First-principles data

When I41/amd TiO2 (anatase) as a freestanding (100) slab 8 cation layers thick (4 adsorbed NH3 per face in a 2×1 cell (72 Å²)) is calculated with r2SCAN+rVV10 (remark: not checked against measurements; these methods wrongly put other TiO2 phases below rutile), the energy relative to bulk rutile (P42/mnm) and isolated NH3 at 0 K is 47.1 meV per cation and the bulk transformation energy from rutile (P42/mnm) to the polymorph from which the slab was cut is -4.3 meV per cation.
We ran r2SCAN + T-matrix on Te on Si's site in diamond cubic Si (Fd-3m) (charge +1, 1 unpaired electron) (remark: not checked against measurements; leaves out scattering by the defect's spin or reorientation; sensitive to a small gap between the defect's levels) and found that its lowest phonon resonance frequency (sharp or broad resonance) in the scattering phase shifts is 2.4 THz.
When a C dangling bond (backed by three C) with added H near the interface of SiO2 on diamond(111) (0.9 Å into the diamond from interface 2) is calculated with DFT (r2SCAN) (remark: one site in one model; this method missed its lab check), the bond length C-H (q = 0) is 1.085 Å, the harmonic C-H bond-stretching frequency, q = 0 is 3150 cm⁻¹, the anharmonic ν(C-H), q = 0 is 3036 cm⁻¹, the harmonic C-D bond-stretching wavenumber, charge state q = 0 is 2313 cm⁻¹ and the C-D local vibrational mode (LVM) frequency with anharmonic correction, charge state 0 is 2251 cm⁻¹.
When an excess Ag atom in non-crystalline Zr2Al2O7 (in the +1 charge state, mean over the most stable site of each cell) is calculated with DFT (r2SCAN) (remark: this method missed its lab check; a learned potential made the glass), the nearest-neighbor distance of Ag is 2.25 Å.
When the aqueous cleavage of the Si-O bond of SiF-O at a corner of the cage Si4O6, whose other corners bear H (a cluster model of SiO2) by water (helped by H3PO4) (extra explicit waters: 3, etchant: 1 M, mechanism: associative) is calculated with ωB97M-V/SMD//B3LYP-D4 (remark: this method missed its lab check), the electronic energy ΔE of the product complex referenced to the free reactants is -118.6 kJ/mol.
We ran harmonic transition-state theory on rev-vdW-DF2 on the decomposition of surface-bound RhF6 to surface-bound RhF5 and F on Rh(111) with 23.8 coadsorbed B atoms per nm² (slab area 1.01 × 10⁻¹⁴ cm² per cell) (remark: this method missed its lab check on clean surfaces' barriers; the surface itself rearranges; the layer rearranges into a lower form than its reference; an adsorbed state may be short-lived; the layer has a lower arrangement that the search missed; counts from the reactant's rearranged layer; may be too fast, as any rise to the separated fragments isn't counted) and found that its base-10 logarithm of the forward reaction rate constant in s⁻¹ at 200 °C is 11.8, its base-10 logarithm of the forward reaction rate constant in s⁻¹ at 300 °C is 11.9 and its base-10 logarithm of the forward reaction rate constant in s⁻¹ at 400 °C is 12.0.
When an O atom (bonded to 2 Ga and 1 Zn; 2.84 Å from the defect) at an O vacancy (charge +2; the missing O was bonded to 1 Ga and 2 Zn; nearest metals Ga at 2.3 Å, Zn at 2.4 Å, Zn at 2.9 Å, Ga at 2.9 Å and Ga at 3.1 Å) in a-Ga-Zn-O (cation ratio Ga:Zn = 1:1) is calculated with DFT (r2SCAN) (remark: such values missed their lab check; a learned potential made the glass), the C_Q (e²qQ/h) of ¹⁷O is 4.70 MHz and the asymmetry parameter η of the electric field gradient tensor is 0.26.
When a Zn atom (bonded to 3 O; to 4 O without the defect; 2.47 Å from the defect) at an O vacancy (charge 0; the missing O was bonded to 4 Zn; nearest metals Zn at 1.5 Å, Zn at 1.8 Å, Zn at 1.9 Å, Zn at 2.5 Å and Zn at 3.3 Å) in a-Ga-Zn-O (cation ratio Ga:Zn = 1:5) is calculated with DFT (r2SCAN) (remark: not checked against measurements; a learned potential made the glass; with the core hole its sign may differ), the initial-state chemical shift of the Zn 1s binding energy from its mean in the defect-free film is 0.82 eV and the change in the atom's initial-state Zn 1s binding energy on introducing the defect is 0.55 eV.
When the point defect Au_i in ordered Ga0.75Al0.25P (No. 215) (chemically ordered alloy) is calculated with hybrid DFT (HSE06) (remark: a lower state may be missing; a further charge may be stable; this method missed its lab check), the highest stable charge state is 1 e and the lowest stable defect charge state is -1 e.
When C on Sb's site in GaAlSb2 (P-4m2) (an ordered alloy, in the growth that favours it most, with chemical potentials relative to the elements of 0 eV for C and -0.09 eV for Sb) is calculated with r2SCAN+rVV10 with HSE06 band edges + a hydrogenic model with r2SCAN's band mass (remark: not checked against measurements), the E_f(q = 0, E_F = E_VBM) is 2.54 eV.
We ran hybrid DFT (HSE06) on F_O in amorphous In-Zn oxide (In:Zn = 1:2) (at an O site originally bonded to Zn at 1.95 Å, In at 2.15 Å, In at 2.23 Å, Zn at 2.46 Å, In at 2.48 Å) (remark: a learned potential made the glass; not checked against measurements; one site in one model) and found that its Fermi level, counted upwards from the conduction band minimum, at which the ion takes two electrons and parts into a neutral O vacancy and a distant ion (charge +1) is 1.24 eV.
When one CO2 molecule in amorphous GeSe2 is calculated with r2SCAN on r2SCAN+rVV10 geometries (remark: not checked against measurements; a learned potential made the glass; in some cells counted from a lower form of the glass), the solution energy E_sol at the lowest-energy site (gas-phase reference, negative = bound, median over 5 simulation cells) is -0.13 eV.